rev-vdW-DF2//r2SCAN+rVV10 run on hexafluoroacetylacetone (enol) adsorbed on fluorinated wurtzite ZnO(10-10), with 11.9 F per nm², coverage 0.75 per nm², intact (remark: not checked against measurements; the surface is metastable, as it has a lower form; at best metastable, as a reacted form is lower in r2SCAN+rVV10; a bond of the surface opens) finished: adsorbate binding energy Eb (more negative = stronger binding) = -0.76 eV
r2SCAN run on polar o-Hf0.5Zr0.5O2 with 6.25% of the cations replaced by Ga and 1.56% of the O sites left vacant as compensation, uniform cation-plane-crossing switching path through Pbcm (oxygen crosses), (001) film, ε_biax = +2%, one quasirandom Hf15Zr15Ga2O63 cell (remark: the same calculation in r2SCAN+rVV10 missed its lab check; real films switch at far lower fields) finished: Ec,int from the path's maximum slope, forward direction = 18.5 MV/cm, backward intrinsic coercive field (maximum-slope estimate from the switching path) = 16.8 MV/cm
PBE0-D3(BJ)/SMD//B3LYP-D4 run on Si-N bond breaking by H2O (aqueous, Si3N4 cluster model Si(NH2)3-NHSiF3), neat H₂O, 3 added explicit H₂O, associative route other than the lowest-lying one located (remark: this method missed its lab check; ωB97M-V's Si-N barriers are far below those from measured etch rates) finished: largest free energy barrier at 25 °C measured from the reactants or any preceding minimum = 89.9 kJ/mol
r2SCAN run on amorphous In-Ga-Zn oxide (In:Ga:Zn = 5:1:3), O atom (bonded to 3 In and 1 Zn; 3.53 Å from the defect) at an O vacancy (charge +2; the missing O was bonded to 2 In and 1 Zn; nearest metals Zn at 2.2 Å, In at 2.3 Å, In at 2.7 Å, Zn at 3.2 Å and In at 3.3 Å) (remark: such values missed their lab check; a learned potential made the glass) finished: ¹⁷O QCC (C_Q) = -1.23 MHz, quadrupole asymmetry parameter η = 0.79